First-principles data

At the r²SCAN level, titanium-doped Hf0.25Zr0.75O2, orthorhombic, space group Pbcn (No. 60), 3.12% cation-site doping (relaxed lattice parameters and positions (zero stress), one Zr24Hf7TiO64 SQS, no configurational averaging) (remark: not checked against measurements) shows a smallest pseudocubic lattice constant of 4.960 angstrom, an intermediate pseudocubic lattice parameter of 5.217 angstrom and a longest pseudocubic lattice constant of 5.716 angstrom.
According to r2SCAN ΔSCF on r2SCAN+rVV10 geometries, a surface Al atom (bonded to 6 O; 1.7 Å below the adsorbate-free surface's top heavy atom) beside reacted HCl (split into Cl (on Al) and H (on O)) on hydroxylated α-Al2O3(1-102), with 4.1 terminal OH and 4.1 bridging OH per nm² (coverage 0.82 per nm²) (remark: its lab check passed, but had no case like this; other products may be lower) has an Al 2p3/2 CLS relative to the substrate component of 0.24 eV, an Al 2p3/2 BE shift from the substrate line (initial-state part only) of 0.00 eV and a final-state component of the Al 2p3/2 CLS (referenced to the substrate line) of 0.24 eV.